First-principles data

Calculations on electrons in PbSO3 [P21/m] with r²SCAN+SOC yield a Seebeck coefficient at 300 K and a carrier concentration of 1e+18 cm⁻³ of -570 μV K⁻¹, a Seebeck coefficient at 300 K and a carrier concentration of 1e+19 cm⁻³ of -373 μV K⁻¹, a Seebeck coefficient at 300 K and a carrier concentration of 1e+20 cm⁻³ of -194 μV K⁻¹ and a Seebeck coefficient at 300 K and a carrier concentration of 1e+21 cm⁻³ of -86 μV K⁻¹.
Calculations on InGaS3 [P61] with r2SCAN meta-GGA yield a maximum longitudinal piezoelectric modulus e of 0.06 C m⁻², a longitudinal piezoelectric d constant maximised over direction of 1.2 pC/N, a largest piezoelectric shear constant d of 1.6 pC/N, a hydrostatic d coefficient magnitude of 0.4 pC/N, a maximum longitudinal piezoelectric voltage coefficient g33* of 10.4 mV m/N and a largest electromechanical coupling k_t² of 0.1 %.